Relaxed structures from a DFT study of Ta on Si's site at the Si core of the basal 90° Shockley partial in SiC (P63mc)

They can include metastable forms and reference structures, such as a clean host or a free molecule. Learned potentials proposed many of the starting structures, and made any amorphous part.

The defect in the dipole's cell (C448Si447Ta, charge +1), relaxed in r2SCAN:
896
Lattice="19.5527 -20.1928 -1.5565 17.7566 20.1928 1.5522 0 0 12.3107" pbc="T T T"
Si 8.974 -2.387 -0.185
C 8.889 -5.505 -0.063
Si 30.433 -2.098 -0.052
C 17.587 -17.963 -0.014
Si 19.379 -17.34 -0.009
C 19.459 -15.448 -0.01
Si 15.946 -14.789 -0.011
Si 21.247 -14.823 -0.011
C 15.972 -12.902 -0.011
C 21.285 -12.921 -0.013
Si 14.207 -12.273 -0.011
Si 19.513 -12.288 -0.012
Si 24.853 -12.311 -0.02
C 14.204 -10.401 -0.012
C 19.519 -10.396 -0.011
C 24.865 -10.397 -0.014
Si 12.428 -9.79 -0.014
Si 17.74 -9.766 -0.011
Si 23.08 -9.76 -0.012
Si 28.433 -9.762 -0.015
C 12.409 -7.917 -0.019
C 17.716 -7.874 -0.01
C 23.069 -7.849 -0.01
C 28.441 -7.824 -0.008
Si 8.882 -7.354 -0.035
Si 14.168 -7.283 -0.012
Si 19.483 -7.243 -0.01
Si 24.848 -7.209 -0.011
Si 30.24 -7.212 -0.019
C 14.126 -5.406 -0.009
C 19.428 -5.353 -0.008
C 24.81 -5.297 -0.006
C 30.268 -5.291 -0.027
Si 10.643 -4.887 -0.019
Si 5.411 -4.813 -0.021
Si 15.869 -4.749 -0.007
Si 21.189 -4.71 -0.01
Si 32.096 -4.69 -0.016
Si 26.589 -4.648 -0.002
C 10.652 -3.056 -0.009
C 5.493 -2.927 -0.019
C 15.768 -2.858 0
C 21.072 -2.813 -0.013
C 32.198 -2.783 -0.029
C 26.462 -2.721 -0.01
Si 13.984 -2.254 0.003
Si 3.795 -2.238 0.01
Si 19.252 -2.198 -0.006
Si 24.576 -2.122 -0.014
C 13.782 -0.366 0.027
C 19.049 -0.313 -0.003
C 36.02 -0.302 -0.007
C 4.059 -0.346 0.071
Si 5.936 0.243 0.122
Si 11.988 0.229 0.07
Si 27.173 0.541 0.355
Si 9.405 0.204 1.201
C 8.072 -3.029 1.363
Si 25.071 0.524 1.408
C 8.968 2.096 1.413
C 20.237 -17.979 1.533
C 22.123 -15.465 1.529
C 16.811 -15.43 1.527
Si 23.923 -14.851 1.522
Si 18.589 -14.806 1.527
C 13.326 -12.881 1.528
C 18.624 -12.911 1.527
C 23.954 -12.938 1.521
Si 16.858 -12.28 1.527
Si 22.179 -12.297 1.525
C 11.548 -10.411 1.526
C 16.859 -10.398 1.527
C 22.189 -10.396 1.527
C 27.539 -10.406 1.522
Si 9.772 -9.808 1.524
Si 15.083 -9.776 1.527
Si 20.405 -9.764 1.528
Si 25.76 -9.756 1.525
C 9.763 -7.944 1.511
C 15.06 -7.894 1.526
C 20.386 -7.864 1.529
C 25.761 -7.826 1.529
Si 11.527 -7.325 1.526
Si 16.819 -7.257 1.529
Si 22.159 -7.231 1.529
Si 27.548 -7.186 1.534
C 6.257 -5.457 1.516
C 11.507 -5.465 1.529
C 16.767 -5.372 1.531
C 22.108 -5.335 1.531
C 27.553 -5.224 1.546
Si 8.03 -4.878 1.457
Si 13.238 -4.787 1.529
Si 18.518 -4.727 1.531
Si 23.875 -4.684 1.533
Si 29.421 -4.676 1.533
C 2.894 -2.872 1.541
C 13.165 -2.897 1.541
C 18.404 -2.834 1.534
C 23.755 -2.788 1.534
C 29.598 -2.784 1.53
Si 6.374 -2.359 1.526
Si 11.394 -2.311 1.526
Si 16.602 -2.217 1.541
Si 21.913 -2.177 1.532
Si 33.141 -2.17 1.526
C 21.686 -0.295 1.53
C 33.373 -0.277 1.501
Si 19.883 0.329 1.54
Si 35.177 0.34 1.524
Si 29.983 0.438 1.525
C 14.38 2.178 1.55
C 19.722 2.22 1.542
Si 5.186 2.797 1.544
Si 10.752 2.757 1.515
Si 16.15 2.822 1.545
Si 21.464 2.866 1.54
Si 31.878 2.909 1.544
C 5.251 4.698 1.535
C 10.688 4.661 1.53
C 16.066 4.713 1.542
C 21.395 4.748 1.545
C 31.928 4.788 1.543
Si 7.058 5.308 1.508
Si 12.469 5.316 1.539
Si 17.836 5.355 1.542
Si 28.427 5.46 1.549
C 7.078 7.231 1.526
C 12.443 7.228 1.54
C 17.798 7.25 1.543
C 23.118 7.28 1.547
C 28.426 7.321 1.543
Si 10.655 7.854 1.537
Si 16.013 7.87 1.543
Si 21.341 7.887 1.544
Si 26.65 7.916 1.548
C 10.658 9.775 1.541
C 16.007 9.765 1.544
C 21.329 9.764 1.542
C 26.643 9.775 1.539
Si 14.231 10.401 1.543
Si 19.558 10.395 1.543
Si 24.867 10.382 1.54
C 24.865 12.249 1.535
C 14.253 12.309 1.546
C 19.573 12.286 1.544
Si 16.044 12.929 1.546
Si 21.349 12.898 1.542
C 16.1 14.824 1.548
C 21.391 14.779 1.543
Si 17.898 15.449 1.549
Ta 27.65 -2.134 1.6
C 11.154 -0.421 1.592
C 1.35 -0.316 1.551
C 16.387 -0.331 1.558
Si 3.158 0.303 1.567
Si 14.565 0.285 1.583
C 3.357 2.195 1.551
C 30.104 2.309 1.558
C 24.914 2.375 1.552
Si 26.663 2.991 1.606
C 26.666 4.842 1.574
Si 23.145 5.403 1.551
C 18.013 17.346 1.555
Si 16.269 17.996 1.55
C 28.223 -0.182 1.741
C 6.747 -0.523 1.758
C 8.278 -0.527 2.471
Si 8.808 -2.358 2.905
Si 8.882 -7.341 3.045
C 8.878 -5.481 3.02
Si 10.616 -4.832 3.049
C 24.4 -0.243 3.007
C 30.839 -0.24 3.02
Si 7.943 2.719 2.971
C 7.955 4.643 3.026
C 17.582 -17.962 3.067
Si 19.374 -17.339 3.07
C 19.456 -15.447 3.067
Si 15.954 -14.779 3.067
Si 21.245 -14.822 3.066
C 15.978 -12.896 3.067
C 21.283 -12.92 3.065
Si 14.209 -12.275 3.069
Si 19.512 -12.288 3.066
Si 24.855 -12.313 3.058
C 14.206 -10.404 3.067
C 19.518 -10.397 3.067
C 24.866 -10.397 3.063
Si 12.431 -9.794 3.064
Si 17.739 -9.767 3.067
Si 23.081 -9.76 3.066
Si 28.433 -9.761 3.063
C 12.416 -7.927 3.059
C 17.715 -7.875 3.068
C 23.07 -7.848 3.068
C 28.441 -7.823 3.073
Si 14.17 -7.284 3.063
Si 19.482 -7.244 3.069
Si 24.849 -7.21 3.07
Si 30.24 -7.212 3.077
C 14.129 -5.407 3.064
C 19.427 -5.354 3.071
C 24.814 -5.297 3.071
C 30.271 -5.292 3.089
Si 5.411 -4.819 3.065
Si 15.868 -4.747 3.07
Si 21.187 -4.711 3.071
Si 26.594 -4.653 3.108
Si 32.103 -4.698 3.077
C 5.499 -2.941 3.073
C 10.574 -2.937 3.056
C 15.765 -2.854 3.077
C 21.066 -2.818 3.072
C 32.217 -2.801 3.088
Si 3.79 -2.248 3.08
Si 13.974 -2.248 3.085
Si 19.249 -2.2 3.074
Si 24.613 -2.124 3.067
Si 30.471 -2.101 3.088
C 13.696 -0.366 3.14
C 3.976 -0.35 3.11
C 19.04 -0.316 3.073
C 36.009 -0.301 3.076
Si 5.769 0.24 3.146
Si 0.513 0.322 3.094
Si 17.24 0.312 3.085
Si 22.538 0.361 3.051
Si 32.588 0.369 3.054
C 6.071 2.132 3.067
C 11.661 2.12 3.086
C 17.067 2.204 3.082
C 22.352 2.245 3.081
C 32.721 2.26 3.078
Si 2.493 2.831 3.093
Si 13.451 2.783 3.089
Si 18.821 2.844 3.079
Si 24.068 2.927 3.101
Si 34.497 2.876 3.077
Si 29.286 3.008 3.094
C 13.376 4.682 3.08
C 18.739 4.73 3.081
C 24.031 4.796 3.1
C 29.302 4.854 3.084
Si 9.759 5.279 3.064
Si 15.156 5.335 3.082
Si 20.498 5.374 3.083
Si 25.781 5.445 3.108
Si 31.074 5.441 3.082
C 9.758 7.21 3.075
C 15.122 7.239 3.082
C 20.463 7.261 3.083
C 25.769 7.309 3.091
Si 7.979 7.862 3.069
Si 13.333 7.86 3.081
Si 18.682 7.878 3.082
Si 23.993 7.903 3.086
Si 29.31 7.92 3.083
C 13.332 9.768 3.083
C 18.672 9.764 3.082
C 23.983 9.768 3.08
Si 11.555 10.417 3.081
Si 16.9 10.398 3.082
Si 22.211 10.389 3.081
C 11.57 12.344 3.085
C 16.92 12.297 3.084
C 22.217 12.269 3.08
Si 13.371 12.95 3.084
Si 18.702 12.917 3.084
Si 23.99 12.867 3.074
C 18.757 14.807 3.086
C 13.417 14.854 3.085
Si 20.543 15.427 3.084
Si 15.232 15.467 3.087
C 15.342 17.366 3.088
Si 18.919 17.98 3.094
C 26.477 -2.724 3.182
Si 11.818 0.22 3.187
C 27.531 2.379 3.153
Si 27.893 0.585 3.477
Si 8.341 0.213 4.293
C 8.058 -3.008 4.496
Si 29.994 0.545 4.482
C 8.797 2.082 4.502
C 20.236 -17.978 4.607
C 22.122 -15.463 4.603
C 16.807 -15.434 4.606
Si 18.587 -14.809 4.607
Si 23.922 -14.849 4.596
C 13.323 -12.889 4.607
C 18.624 -12.913 4.606
C 23.954 -12.937 4.597
Si 16.857 -12.28 4.607
Si 22.179 -12.296 4.602
C 11.549 -10.411 4.603
C 16.858 -10.398 4.607
C 22.189 -10.395 4.605
C 27.539 -10.407 4.599
Si 9.772 -9.809 4.599
Si 15.083 -9.774 4.605
Si 20.406 -9.763 4.606
Si 25.759 -9.757 4.603
C 9.764 -7.946 4.584
C 15.059 -7.891 4.604
C 20.388 -7.862 4.607
C 25.758 -7.831 4.608
Si 11.526 -7.323 4.589
Si 16.819 -7.257 4.607
Si 22.162 -7.227 4.608
Si 27.543 -7.188 4.617
C 6.258 -5.464 4.597
C 11.505 -5.459 4.582
C 16.766 -5.372 4.609
C 22.114 -5.329 4.609
C 27.534 -5.25 4.633
Si 8.021 -4.869 4.556
Si 13.244 -4.798 4.603
Si 18.517 -4.727 4.61
Si 23.884 -4.674 4.613
Si 29.341 -4.61 4.61
C 2.896 -2.866 4.621
C 13.179 -2.918 4.613
C 18.402 -2.835 4.613
C 23.771 -2.772 4.614
C 29.338 -2.627 4.596
Si 11.412 -2.364 4.626
Si 6.379 -2.299 4.608
Si 16.602 -2.217 4.617
Si 21.921 -2.174 4.61
Si 33.152 -2.172 4.617
C 1.366 -0.317 4.641
C 16.4 -0.331 4.624
C 21.684 -0.294 4.582
C 33.373 -0.279 4.61
Si 14.591 0.287 4.64
Si 19.881 0.329 4.603
Si 35.173 0.34 4.619
Si 25.112 0.389 4.603
C 3.372 2.189 4.635
C 14.396 2.181 4.623
C 19.717 2.22 4.617
C 24.958 2.283 4.633
C 30.146 2.392 4.623
Si 10.683 2.685 4.598
Si 5.206 2.782 4.628
Si 16.158 2.825 4.621
Si 21.458 2.866 4.618
Si 31.901 2.941 4.619
C 10.655 4.621 4.61
C 5.258 4.688 4.615
C 16.071 4.714 4.619
C 21.392 4.749 4.621
C 31.943 4.81 4.619
Si 7.065 5.294 4.588
Si 12.452 5.296 4.616
Si 17.838 5.357 4.62
Si 23.139 5.415 4.627
Si 28.427 5.45 4.633
C 7.081 7.224 4.604
C 12.435 7.217 4.618
C 17.799 7.251 4.621
C 23.115 7.288 4.624
C 28.426 7.316 4.624
Si 10.653 7.854 4.614
Si 16.014 7.87 4.62
Si 21.339 7.89 4.622
Si 26.651 7.915 4.627
C 10.657 9.776 4.618
C 16.008 9.766 4.621
C 21.327 9.766 4.62
C 26.643 9.773 4.616
Si 14.231 10.404 4.621
Si 19.557 10.396 4.621
Si 24.868 10.384 4.617
C 14.253 12.312 4.623
C 19.572 12.285 4.622
C 24.866 12.253 4.612
Si 16.044 12.93 4.623
Si 21.348 12.897 4.62
C 16.1 14.825 4.625
C 21.39 14.778 4.621
Si 17.898 15.451 4.626
C 18.012 17.349 4.633
Si 16.266 17.996 4.631
Si 27.37 -2.055 4.712
C 6.596 -0.403 4.687
Si 3.186 0.298 4.667
Si 26.667 2.978 4.681
C 26.663 4.834 4.65
C 11.023 -0.534 4.836
C 26.895 -0.23 4.804
C 9.482 -0.555 5.513
Si 8.974 -2.387 5.97
C 17.584 -17.964 6.142
Si 19.377 -17.341 6.146
C 19.458 -15.449 6.145
Si 15.942 -14.793 6.145
Si 21.247 -14.824 6.144
C 15.971 -12.905 6.144
C 21.284 -12.921 6.142
Si 14.206 -12.274 6.144
Si 19.513 -12.288 6.144
Si 24.853 -12.311 6.135
C 14.203 -10.402 6.143
C 19.519 -10.396 6.144
C 24.865 -10.398 6.141
Si 12.428 -9.79 6.142
Si 17.74 -9.766 6.144
Si 23.082 -9.758 6.143
Si 28.434 -9.764 6.14
C 12.409 -7.917 6.137
C 17.716 -7.874 6.145
C 23.073 -7.845 6.146
C 28.443 -7.833 6.147
Si 8.882 -7.354 6.12
Si 14.167 -7.283 6.143
Si 19.484 -7.243 6.146
Si 24.853 -7.202 6.148
Si 30.236 -7.208 6.139
C 8.889 -5.505 6.092
C 14.126 -5.406 6.146
C 19.428 -5.353 6.148
C 30.262 -5.287 6.134
Si 10.643 -4.888 6.136
Si 5.411 -4.813 6.134
Si 15.868 -4.749 6.149
Si 21.189 -4.709 6.148
Si 32.088 -4.69 6.144
C 10.652 -3.056 6.146
C 5.494 -2.927 6.136
C 21.068 -2.813 6.148
C 32.169 -2.783 6.138
Si 30.384 -2.107 6.13
C 24.23 -0.262 6.104
C 30.65 -0.217 6.082
Si 22.481 0.351 6.13
Si 32.51 0.375 6.127
C 11.688 2.122 6.141
Si 7.954 2.723 6.09
C 7.959 4.646 6.125
Si 9.76 5.283 6.144
Si 7.979 7.862 6.146
C 24.824 -5.285 6.152
Si 26.613 -4.622 6.192
C 15.767 -2.858 6.156
Si 13.983 -2.254 6.158
Si 3.795 -2.239 6.166
Si 19.25 -2.198 6.152
Si 24.624 -2.116 6.172
C 13.781 -0.366 6.182
C 4.059 -0.346 6.226
C 19.048 -0.313 6.153
C 36.019 -0.303 6.151
Si 11.988 0.229 6.226
Si 0.508 0.324 6.168
Si 17.233 0.311 6.166
C 6.102 2.141 6.183
C 17.065 2.204 6.162
C 22.344 2.245 6.152
C 32.704 2.258 6.156
C 27.516 2.354 6.229
Si 2.49 2.834 6.167
Si 13.463 2.795 6.153
Si 18.821 2.841 6.159
Si 24.062 2.934 6.156
Si 34.489 2.87 6.159
Si 29.271 2.951 6.179
C 13.381 4.689 6.155
C 18.739 4.728 6.16
C 24.028 4.801 6.159
C 29.295 4.82 6.169
Si 15.159 5.338 6.156
Si 20.499 5.372 6.161
Si 25.781 5.444 6.182
Si 31.066 5.428 6.161
C 9.759 7.212 6.152
C 15.124 7.24 6.158
C 20.463 7.261 6.161
C 25.769 7.309 6.168
Si 13.335 7.859 6.156
Si 18.682 7.878 6.16
Si 23.993 7.903 6.163
Si 29.311 7.921 6.16
C 13.334 9.766 6.158
C 18.672 9.764 6.16
C 23.983 9.768 6.157
Si 11.557 10.412 6.159
Si 16.899 10.398 6.16
Si 22.211 10.389 6.159
C 11.576 12.332 6.164
C 16.92 12.297 6.162
C 22.217 12.268 6.158
Si 13.374 12.946 6.165
Si 18.702 12.918 6.161
Si 23.991 12.865 6.153
C 13.424 14.847 6.169
C 18.757 14.808 6.164
Si 20.543 15.429 6.163
Si 15.234 15.465 6.167
C 15.35 17.364 6.173
Si 18.921 17.98 6.175
C 26.558 -2.686 6.264
Si 5.936 0.243 6.278
Si 27.168 0.543 6.536
Si 9.405 0.204 7.356
C 8.073 -3.029 7.518
Si 8.03 -4.878 7.612
Si 25.073 0.534 7.56
C 8.968 2.096 7.568
C 20.237 -17.979 7.688
C 22.123 -15.466 7.684
C 16.809 -15.432 7.682
Si 23.922 -14.851 7.677
Si 18.588 -14.807 7.682
C 13.326 -12.882 7.684
C 18.624 -12.912 7.682
C 23.954 -12.939 7.676
Si 16.857 -12.281 7.682
Si 22.179 -12.296 7.68
C 11.548 -10.411 7.682
C 16.858 -10.398 7.682
C 22.19 -10.395 7.682
C 27.539 -10.408 7.678
Si 9.772 -9.808 7.679
Si 15.083 -9.776 7.682
Si 20.406 -9.763 7.683
Si 25.759 -9.757 7.68
C 9.763 -7.944 7.667
C 15.06 -7.894 7.681
C 20.387 -7.863 7.685
C 25.76 -7.832 7.684
Si 11.527 -7.325 7.681
Si 16.819 -7.257 7.684
Si 22.161 -7.228 7.685
Si 27.548 -7.193 7.69
C 6.257 -5.457 7.671
C 11.507 -5.465 7.684
C 16.766 -5.372 7.687
C 22.111 -5.332 7.686
C 27.556 -5.27 7.702
Si 13.238 -4.787 7.684
Si 18.517 -4.727 7.687
Si 23.882 -4.678 7.688
Si 29.385 -4.658 7.688
C 2.895 -2.872 7.697
C 13.164 -2.897 7.697
C 18.4 -2.834 7.689
C 23.763 -2.784 7.69
C 29.456 -2.759 7.687
Si 6.375 -2.359 7.681
Si 11.393 -2.311 7.681
Si 16.6 -2.217 7.696
Si 21.922 -2.176 7.688
Si 33.126 -2.172 7.682
C 11.154 -0.421 7.747
C 1.351 -0.317 7.706
C 16.386 -0.331 7.713
C 21.686 -0.294 7.685
C 33.368 -0.28 7.657
Si 3.158 0.303 7.723
Si 14.565 0.285 7.738
Si 19.885 0.329 7.695
Si 35.172 0.338 7.68
Si 29.933 0.398 7.68
C 3.358 2.195 7.706
C 14.38 2.178 7.705
C 19.722 2.22 7.697
C 30.087 2.289 7.714
C 24.911 2.385 7.708
Si 5.186 2.797 7.699
Si 10.752 2.757 7.67
Si 16.15 2.822 7.701
Si 21.465 2.865 7.695
Si 31.864 2.897 7.7
C 5.251 4.698 7.69
C 10.688 4.661 7.686
C 16.066 4.713 7.697
C 21.395 4.748 7.701
C 26.665 4.846 7.73
C 31.923 4.78 7.699
Si 7.058 5.308 7.663
Si 12.469 5.316 7.694
Si 17.836 5.355 7.698
Si 23.145 5.404 7.707
Si 28.427 5.46 7.704
C 7.078 7.231 7.681
C 12.444 7.227 7.696
C 17.798 7.25 7.698
C 23.118 7.281 7.703
C 28.426 7.322 7.698
Si 10.655 7.853 7.693
Si 16.013 7.869 7.698
Si 21.341 7.887 7.7
Si 26.65 7.916 7.704
C 10.658 9.773 7.697
C 16.007 9.764 7.699
C 21.329 9.764 7.698
C 26.643 9.775 7.694
Si 14.231 10.401 7.699
Si 19.559 10.395 7.699
Si 24.867 10.382 7.695
C 24.865 12.249 7.69
C 14.253 12.309 7.702
C 19.573 12.286 7.699
Si 16.044 12.928 7.702
Si 21.349 12.898 7.697
C 16.101 14.823 7.705
C 21.392 14.779 7.698
Si 17.898 15.449 7.705
C 18.013 17.346 7.712
Si 16.269 17.995 7.71
Si 27.662 -2.091 7.762
Si 26.662 2.995 7.759
C 6.747 -0.523 7.913
C 28.161 -0.239 7.893
C 8.278 -0.527 8.627
Si 8.808 -2.358 9.061
Si 7.943 2.719 9.127
C 17.582 -17.962 9.22
Si 19.374 -17.339 9.224
C 19.456 -15.447 9.222
Si 15.954 -14.779 9.222
Si 21.245 -14.822 9.221
C 15.978 -12.896 9.223
C 21.283 -12.92 9.219
Si 14.209 -12.275 9.223
Si 19.512 -12.288 9.221
Si 24.855 -12.313 9.213
C 14.206 -10.404 9.222
C 19.519 -10.396 9.222
C 24.866 -10.399 9.218
Si 12.431 -9.795 9.22
Si 17.739 -9.767 9.222
Si 23.082 -9.759 9.221
Si 28.434 -9.763 9.219
C 12.416 -7.927 9.215
C 17.715 -7.875 9.223
C 23.073 -7.846 9.223
C 28.443 -7.832 9.228
Si 8.882 -7.341 9.201
Si 14.17 -7.284 9.218
Si 19.483 -7.244 9.223
Si 24.854 -7.203 9.222
Si 30.236 -7.208 9.23
C 8.878 -5.481 9.175
C 14.129 -5.407 9.219
C 19.426 -5.354 9.225
C 24.826 -5.289 9.223
C 30.263 -5.288 9.239
Si 5.411 -4.819 9.22
Si 10.616 -4.832 9.205
Si 15.868 -4.747 9.226
Si 21.187 -4.711 9.223
Si 32.094 -4.697 9.229
Si 26.616 -4.626 9.224
C 5.499 -2.941 9.228
C 10.574 -2.937 9.211
C 15.764 -2.854 9.233
C 21.062 -2.818 9.221
C 32.189 -2.801 9.233
C 26.565 -2.692 9.216
Si 3.79 -2.248 9.236
Si 13.974 -2.248 9.241
Si 19.248 -2.2 9.227
Si 24.666 -2.121 9.194
Si 30.421 -2.109 9.221
C 19.04 -0.316 9.227
C 36.009 -0.301 9.229
C 24.404 -0.24 9.155
C 30.826 -0.247 9.171
Si 0.513 0.322 9.248
Si 17.24 0.312 9.241
Si 22.544 0.36 9.204
Si 32.573 0.364 9.207
C 6.071 2.131 9.222
C 11.661 2.121 9.241
C 17.067 2.205 9.237
C 22.352 2.245 9.237
C 32.715 2.257 9.232
Si 2.493 2.831 9.248
Si 13.451 2.783 9.245
Si 18.821 2.844 9.234
Si 34.492 2.873 9.232
Si 29.281 3.003 9.248
C 7.955 4.643 9.181
C 13.376 4.682 9.236
C 18.74 4.73 9.236
C 29.302 4.852 9.238
Si 9.759 5.279 9.22
Si 15.156 5.335 9.237
Si 20.498 5.374 9.238
Si 31.073 5.439 9.237
C 9.758 7.209 9.23
C 15.122 7.239 9.237
C 20.463 7.261 9.238
C 25.77 7.309 9.247
Si 7.979 7.862 9.224
Si 13.333 7.86 9.237
Si 18.683 7.878 9.237
Si 23.993 7.903 9.242
Si 29.311 7.92 9.238
C 13.332 9.768 9.238
C 18.673 9.764 9.237
C 23.983 9.768 9.235
Si 11.555 10.417 9.236
Si 16.9 10.398 9.238
Si 22.211 10.389 9.236
C 11.57 12.345 9.24
C 16.921 12.296 9.239
C 22.217 12.269 9.235
Si 13.37 12.95 9.239
Si 18.703 12.917 9.239
Si 23.991 12.867 9.229
C 18.757 14.807 9.242
C 13.415 14.852 9.24
Si 20.543 15.426 9.24
Si 15.228 15.467 9.242
C 15.335 17.366 9.244
Si 18.921 17.979 9.25
C 13.696 -0.366 9.295
C 3.977 -0.35 9.265
Si 5.769 0.24 9.301
Si 11.818 0.22 9.342
C 27.53 2.378 9.304
Si 24.067 2.93 9.256
C 24.03 4.799 9.257
Si 25.782 5.445 9.263
Si 27.881 0.569 9.595
Si 8.341 0.213 10.448
Si 29.978 0.546 10.627
C 9.764 -7.946 10.739
Si 11.526 -7.323 10.745
C 11.505 -5.459 10.737
Si 8.021 -4.869 10.711
C 8.059 -3.008 10.651
C 23.773 -2.772 10.737
Si 21.922 -2.175 10.75
C 21.686 -0.294 10.734
Si 25.11 0.389 10.749
C 8.797 2.082 10.658
Si 7.065 5.294 10.743
C 20.236 -17.977 10.762
C 22.122 -15.463 10.758
C 16.809 -15.432 10.761
Si 18.589 -14.808 10.762
Si 23.922 -14.849 10.752
C 13.323 -12.888 10.762
C 18.624 -12.912 10.761
C 23.954 -12.937 10.752
Si 16.858 -12.279 10.762
Si 22.179 -12.296 10.757
C 11.549 -10.411 10.759
C 16.859 -10.397 10.762
C 22.189 -10.395 10.759
C 27.539 -10.408 10.755
Si 9.772 -9.809 10.754
Si 15.083 -9.774 10.76
Si 20.406 -9.763 10.76
Si 25.759 -9.757 10.757
C 15.059 -7.891 10.759
C 20.388 -7.862 10.762
C 25.758 -7.831 10.762
Si 16.819 -7.257 10.761
Si 22.162 -7.228 10.761
Si 27.542 -7.187 10.764
C 6.258 -5.464 10.752
C 16.766 -5.372 10.764
C 22.114 -5.33 10.762
C 27.533 -5.25 10.773
Si 13.244 -4.798 10.759
Si 18.517 -4.728 10.765
Si 23.884 -4.675 10.755
Si 29.341 -4.609 10.763
C 2.896 -2.866 10.776
C 13.179 -2.918 10.768
C 18.402 -2.835 10.767
C 29.339 -2.628 10.767
Si 11.413 -2.364 10.781
Si 6.379 -2.299 10.764
Si 16.602 -2.217 10.772
Si 33.152 -2.172 10.755
Si 27.365 -2.062 10.792
C 6.596 -0.403 10.843
C 1.366 -0.317 10.796
C 16.401 -0.331 10.779
C 33.372 -0.28 10.759
Si 3.186 0.298 10.822
Si 14.591 0.287 10.795
Si 19.882 0.329 10.757
Si 35.172 0.34 10.771
C 3.372 2.189 10.79
C 14.396 2.181 10.778
C 19.717 2.22 10.772
C 24.959 2.282 10.788
C 30.147 2.393 10.777
Si 10.683 2.684 10.754
Si 5.206 2.782 10.783
Si 16.158 2.825 10.776
Si 21.458 2.865 10.772
Si 31.9 2.941 10.772
Si 26.668 2.974 10.828
C 10.655 4.62 10.765
C 5.258 4.688 10.77
C 16.071 4.714 10.775
C 21.392 4.749 10.777
C 26.664 4.831 10.806
C 31.943 4.81 10.774
Si 12.452 5.295 10.771
Si 17.839 5.357 10.775
Si 23.139 5.415 10.783
Si 28.427 5.45 10.786
C 7.081 7.223 10.759
C 12.436 7.216 10.773
C 17.799 7.251 10.776
C 23.114 7.288 10.78
C 28.426 7.315 10.779
Si 10.653 7.853 10.769
Si 16.014 7.87 10.775
Si 21.339 7.889 10.777
Si 26.651 7.914 10.782
C 10.658 9.773 10.773
C 16.008 9.765 10.776
C 21.327 9.765 10.775
C 26.643 9.773 10.772
Si 14.231 10.403 10.775
Si 19.558 10.395 10.776
Si 24.868 10.384 10.773
C 14.253 12.311 10.777
C 19.572 12.285 10.777
C 24.867 12.253 10.767
Si 16.044 12.929 10.778
Si 21.348 12.897 10.775
C 16.1 14.824 10.779
C 21.391 14.778 10.777
Si 17.898 15.45 10.781
C 18.012 17.349 10.786
Si 16.266 17.995 10.782
C 26.891 -0.234 10.943
C 11.023 -0.534 10.991
C 9.482 -0.555 11.668
C 30.661 -0.208 12.236
Si 7.954 2.723 12.245
C 24.23 -0.265 12.256
Si 0.508 0.324 12.322
Si 17.234 0.311 12.321
Si 22.479 0.352 12.284
Si 32.521 0.38 12.278
C 6.101 2.141 12.339
C 11.688 2.122 12.297
C 17.065 2.204 12.318
C 22.344 2.244 12.308
C 32.709 2.262 12.31
Si 2.49 2.834 12.322
Si 13.463 2.795 12.308
Si 18.821 2.841 12.314
Si 24.063 2.932 12.311
Si 34.493 2.872 12.313
Si 29.279 2.954 12.329
C 7.959 4.646 12.281
C 13.381 4.689 12.311
C 18.739 4.728 12.315
C 24.028 4.798 12.316
C 29.295 4.821 12.324
Si 9.76 5.282 12.299
Si 15.159 5.338 12.312
Si 20.498 5.372 12.316
Si 25.781 5.442 12.337
Si 31.067 5.429 12.315
C 9.759 7.212 12.307
C 15.123 7.24 12.313
C 20.463 7.26 12.316
C 25.769 7.307 12.323
Si 7.979 7.862 12.302
Si 13.335 7.859 12.311
Si 18.682 7.878 12.315
Si 23.993 7.902 12.319
Si 29.31 7.921 12.315
C 13.334 9.766 12.313
C 18.672 9.764 12.315
C 23.983 9.768 12.313
Si 11.557 10.412 12.313
Si 16.899 10.398 12.315
Si 22.211 10.389 12.314
C 11.576 12.332 12.316
C 16.92 12.297 12.317
C 22.217 12.268 12.313
Si 13.374 12.946 12.318
Si 18.702 12.918 12.317
Si 23.991 12.865 12.308
C 13.423 14.847 12.32
C 18.757 14.808 12.319
Si 20.543 15.429 12.318
Si 15.234 15.465 12.319
C 15.35 17.364 12.32
Si 18.921 17.98 12.329
C 27.521 2.353 12.385
